First-principles data

- Al diffusion along the Σ7 (321)[-111] symmetric tilt grain boundary in bcc Mo: PBEsol (remark: the same calculation in r2SCAN missed its lab check) ΔE_seg (reference: most stable solute site in bulk Mo, negative = segregation favored) -0.34 eV
- H diffusion along the coincidence interface between Mo (110) and the Ti-terminated (111) face of TiN, commensurate 14:13 interface supercell, rotated 0.8°, TiN strained 0.2%/-2.7%: r²SCAN (remark: this method missed its lab check; an idealized interface) ΔE_seg (reference: most stable solute site in bulk Mo, negative = segregation favored) -1.05 eV